Computed values

Cl6KP [F-43m, #216]
functional: r2SCAN+rVV10
n-type DOS effective mass: 0.53 m0
CB effective density of states at 300 K: 9.7e+18 per cm³
energy separation between the two lowest conduction bands: 4.14 eV
hole effective mass mp*: 2.0 m0
effective hole mass for density of states calculations: 8.3 m0
effective density of states in the valence band at 300 K: 6e+20 per cm³

KO8S2Sc [C2/m, #12]
functional: r2SCAN shifted to the HSE06 gap
direct absorption edge (α = 1 μm⁻¹): 6.64 eV
calculated optical absorption onset relative to Eg: 0.16 eV
direct absorption edge (α = 10 μm⁻¹): 6.85 eV
direct absorption coefficient at 589 nm: 0.00 per μm
ideal solar cell efficiency for a 0.5 μm thick absorber with direct absorption only: 0.0 %

Li6Zr2O7 (lithium zirconium oxide) [C2/c, #15]
functional: r2SCAN shifted to the HSE06 gap
n(0): 1.83
ε_inf: 3.34
refractive index at 589 nm: 1.86
static electronic birefringence: 0.024
birefringence (λ = 589 nm): 0.025
νd: 42

Cs3Li2PuBr9 (cesium lithium plutonium bromide) [P-3m1, #164]
functional: r2SCAN+U
formation energy relative to the convex hull: 18 meV per atom
crystal density: 4.35 g/cm³